Within GGA-PBEsol, B2 AlCo [Pm-3m] (under uniaxial strain of +0.75% in the [110] direction) (remark: doubtful) is found to have a mean Fermi velocity of 2.926 10⁵ m/s.